Computed values

compound	system	theory	remark	log10 of the surface reaction rate constant relative to the adsorbed state, k in s⁻¹, T = 250 °C
amorphous SiO₂ film surface with an areal OH density of 4.1/nm²	reaction O-H* + Ru(EtCp)(dmpd) → O-Ru(EtCp)* + Hdmpd (Ru(EtCp)(dmpd) = (2,4-dimethylpentadienyl)(ethylcyclopentadienyl)ruthenium) at a full inhibitor layer of butylphosphonic acid (bound by BuPO3H2 + OH* → PC4H10O3* + H2O; 3.4 per nm²), 1.45 nm² supercell, gas pressure 10 Pa	transition-state theory on HSE06-D3(BJ)//r²SCAN+rVV10	not checked against measurements; from a constrained structure, not a true saddle; one patch of a glass that a learned potential made; the slab has a lower form; with estimated vibrations	-22.9